Computed values

- GaAs: vdW-DF3-opt2 long-wavelength transverse optical (TO) phonon frequency 256 cm⁻¹; vs experiment: zone-centre TO phonon 8.06 THz (cubic)
- KCl: LDA long-wavelength transverse optical (TO) phonon frequency 161 cm⁻¹; vs experiment: zone-centre TO phonon 143 cm⁻¹ (NaCl structure, 298 K, IR reflectivity analysis)
- zinc-blende ZnS: revPBE+D3 long-wavelength transverse optical (TO) phonon frequency 286 cm⁻¹; vs experiment: zone-centre TO phonon 274 cm⁻¹ (zincblende)
- zinc-blende InP (F-43m): HSEsol long-wavelength transverse optical (TO) phonon frequency 308 cm⁻¹; vs experiment: zone-centre TO phonon 304 cm⁻¹ (300 K, Raman)
- rutile SnO2 (P42/mnm): revPBE+D3 (remark: the highest polar mode's) long-wavelength transverse optical (TO) phonon frequency 574 cm⁻¹
- ZnAl2O4 spinel: PBE+D3 (remark: the highest polar mode's) long-wavelength transverse optical (TO) phonon frequency 641 cm⁻¹
- Cs2SnI6 (Fm-3m): r2SCAN+D4 (remark: the highest polar mode's) long-wavelength transverse optical (TO) phonon frequency 160 cm⁻¹
- zinc-blende CuBr: PET-OMAD, harmonic, on a structure that the potential relaxed and DFT didn't long-wavelength transverse optical (TO) phonon frequency 143 cm⁻¹; vs experiment: zone-centre TO phonon 135 cm⁻¹ (zincblende, 40 K)
- rutile MgF2: HSE (remark: the highest polar mode's) long-wavelength transverse optical (TO) phonon frequency 443 cm⁻¹
- tetragonal CuAs2O4 (P4_2/mbc): r2SCAN+D3 (remark: the highest polar mode's) long-wavelength transverse optical (TO) phonon frequency 753 cm⁻¹
- InAs: r2SCAN+D3 long-wavelength transverse optical (TO) phonon frequency 214 cm⁻¹; vs experiment: zone-centre TO phonon 217 cm⁻¹ (300 K)
- matlockite-type BiOBr: PBE+D3 (remark: the highest polar mode's) long-wavelength transverse optical (TO) phonon frequency 451 cm⁻¹
- scheelite-type SrMoO4 (I4_1/a): GGA-PBE (remark: the highest polar mode's) long-wavelength transverse optical (TO) phonon frequency 786 cm⁻¹
- ferroelectric NaNO2: HSE06+D3 (remark: the highest polar mode's) long-wavelength transverse optical (TO) phonon frequency 1436 cm⁻¹
- tetragonal CdSiP2 (I-42d): r2SCAN+D3 (remark: the highest polar mode's) long-wavelength transverse optical (TO) phonon frequency 488 cm⁻¹
- diamond-cubic Ge (Fd-3m): LDA long-wavelength transverse optical (TO) phonon frequency 291 cm⁻¹, ωLO(Γ) 291 cm⁻¹; vs experiment: zone-centre TO phonon 298 cm⁻¹ (diamond, 300 K, Raman phonon), zone-centre LO phonon 299 cm⁻¹ (diamond, 298 K, bulk reference value, Raman)